Computed values

r2SCAN predicts that an O atom (bonded to 1 In, 1 Ga and 1 Zn; to 1 In, 1 Ga and 2 Zn without the defect; 2.86 Å from the defect) at an O vacancy (charge 0; the missing O was bonded to 1 In and 2 Zn; nearest metals Zn at 1.4 Å, In at 1.7 Å, Zn at 1.8 Å, In at 3.2 Å and Zn at 3.5 Å) in a-InGaZnO4 (cooling rate 270 K/ps) (remark: not checked against measurements; a learned potential made the glass; the structure isn't a minimum in HSE06; with the core hole its sign may differ) has an O 1s BE shift (initial state only) vs. mean O BE of the defect-free film of 0.10 eV and an O 1s BE shift (initial state only, same atom, defective minus pristine) of -0.13 eV.